First-principles data

Compound	Case	Method	Remark	Result
am-Al₂O₃ with a surface OH concentration of 7.2 per nm²	C atom (bonded to 3 F and C; one of 2 alike) of intact adsorbed hexafluoroacetylacetone (enol), coverage 0.90 per nm²	HSE06 ΔSCF on r2SCAN+rVV10 geometries	not checked against measurements; one small patch, and a learned potential made the glass; the surface is metastable, as it has a lower form; less sure, as electrons probably drifted into a level that the hole pulls down	C 1s core-level shift (CLS) referenced to C in gas-phase hfacH bound to 3 F and C with bond lengths to heavy atoms of 1.34, 1.34, 1.34 and 1.52 Å -1.08 eV
bare (111)-oriented iridium surface	C atom (in C2H6N; bonded to 3 H and N; one of 2 alike) of reacted Sn(NMe2)4 (split into C6H18N3Sn (on Ir) and C2H6N (on Ir)), coverage 0.98 per nm²	r2SCAN ΔSCF on r2SCAN+rVV10 geometries	not checked against measurements; other products may be lower	C 1s binding energy shift with respect to C bound to 3 H and one N in gas-phase TDMASn after adding the work function of the adsorbate-free surface -0.42 eV; initial-state contribution to the C 1s core-level shift relative to C bonded to 3 H and N in gas-phase Sn(NMe2)4, after adding the work function of the adsorbate-free surface 1.91 eV; final-state (screening) part of the C 1s shift (relative to C bonded to 3 H and N in gaseous Sn(NMe2)4, after adding the adsorbate-free surface's work function) -2.33 eV
dried amorphous SiO2, with strained, exposed Si and 1.4 free OH per nm²	C atom (bonded to 3 H and Si; C-Si 1.85 Å) of intact adsorbed SiMe3(NMe2), coverage 0.69 per nm²	r2SCAN ΔSCF on r2SCAN+rVV10 geometries	not checked against measurements; one small patch, and a learned potential made the glass; the surface is metastable, as it has a lower form	C 1s BE shift referenced to C attached to 3 H and one Si in TMSDMA vapor 0.13 eV; C 1s BE shift (initial-state only, vs. C bound to 3 H and Si in TMSDMA gas) 0.93 eV; final-state component of the C 1s CLS vs C bonded to 3 H and Si in Me3SiNMe2(g) -0.80 eV
Si₀.₅Ge₀.₅(100)(2×1) surface with one hydrogen atom bonded to each end of every dimer	C atom (in C6H18N3Zr; bonded to 3 H and N; one of 6 alike) of the adsorbed product of the step Si-H* + Zr(NMe2)4 → Si-Zr(NMe2)3* + HNMe2, coverage 0.82 per nm²	HSE06 ΔSCF on r2SCAN+rVV10 geometries	not checked against measurements; one random arrangement of the alloy; the product may have lower forms	C 1s XPS chemical shift referenced to carbon bonded to 3 H and N in gaseous tetrakis(dimethylamido)zirconium(IV) -0.12 eV
amorphous HfO2 with 6.7 OH per nm²	C atom (bonded to 3 H and Si; one of 3 alike) of intact adsorbed SiMe3(OEt), coverage 0.84 per nm²	HSE06 ΔSCF on r2SCAN+rVV10 geometries	not checked against measurements; one small patch, and a learned potential made the glass	core-level C 1s binding-energy shift (relative to C bonded to 3 H and Si in gaseous SiMe3(OEt)) -0.96 eV
pristine TiN(100)	C atom (bonded to 2 H, C and Si) of intact adsorbed Si(nPr)Cl3, coverage 0.86 per nm²	PBEsol ΔSCF on r2SCAN+rVV10 geometries	not checked against measurements; at best metastable, as a reacted form is lower; a bond of the surface opens; the hole is probably overscreened in this small cell	core-level C 1s binding-energy shift (relative to C bonded to 2 H, C and Si in gaseous Si(nPr)Cl3, after adding the adsorbate-free surface's work function) -2.76 eV
bare (110)-oriented molybdenum surface	C atom (in C4H12NSi; bonded to 3 H and N; one of 2 alike) of reacted SiMe3(NMe2) (split into C4H12NSi (on Mo) and CH3 (on Mo)), coverage 0.89 per nm²	r2SCAN ΔSCF on r2SCAN+rVV10 geometries	not checked against measurements; other products may be lower	C 1s core-level shift vs. C bound to 3 H and N in gas-phase DMATMS after adding the work function of the adsorbate-free surface -0.88 eV; C 1s core-level shift in the initial-state approximation, referenced to C bonded to 3 H and N in gaseous Me3SiNMe2 and vacuum-aligned by adding the adsorbate-free surface's work function 1.60 eV; C 1s binding energy shift due to final-state screening (reference: carbon attached to 3 H and one N in an isolated SiMe3(NMe2) molecule, after addition of the work function of the surface without adsorbate) -2.48 eV
bare cubic TaN(100), distorted	C atom (bonded to 3 H and Si; one of 3 alike) of intact adsorbed SiMe3Cl, coverage 0.65 per nm²	RPBE ΔSCF on r2SCAN+rVV10 geometries	not checked against measurements; the thin slab distorts; the surface is metastable, as it has a lower form; the slab is probably too thin, so it may be 0.4 eV off; at best metastable, as a reacted form is lower; a charge-transfer final state, so the main line may lie higher	BE(C 1s) + Φ(adsorbate-free surface) − BE(C 1s, C bonded to 3 H and Si in SiMe3Cl gas) -0.85 eV